First-principles data

Formula, Space group, System, Theory, Remark, Defect formation energy [eV]
rhombohedral CaSnN2, R-3m, "neutral Sn vacancy, pure-element reservoirs, 28-atom supercell", r2SCAN, -, 7.25
monoclinic BaTiF5, C2/c, "neutral F vacancy (site 1 of 3), pure-element reservoirs, 42-atom supercell", PBEsol, -, 6.00
trigonal In7AlAs3Sb5, P3m1, "neutral Al interstitial, pure-element reservoirs, 48-atom supercell", r2SCAN+D4, doubtful, 2.00
Mg2Zn5STe6, R3m, "neutral Mg vacancy (next to 1 S and 3 Te), 42-atom cell, from the pure elements", PBEsol, -, 3.36
Pb3CdSn3Te7, P1, "neutral Cd-on-Te antisite (site 4 of 7), 28-atom cell, from the pure elements", PET-MAD-S 1.6 (machine-learned potential), -, 1.84
GeSi6C6Sn, Cm, "neutral Li interstitial, 42-atom cell, from the pure elements", HSE06, doubtful: it includes the strain energy of another functional's geometry, 1.45
hexagonal Ni6Zn2Ge, P-62m, "neutral Ni vacancy (13-fold site), pure-element reservoirs, 27-atom supercell", SOGGA, doubtful: it includes the strain energy of another functional's geometry, 1.51
AgCu2Al2, P4/mbm, "neutral Al-on-Ag antisite, 40-atom cell, from the pure elements", HSE06, doubtful: it includes the strain energy of another functional's geometry, 0.55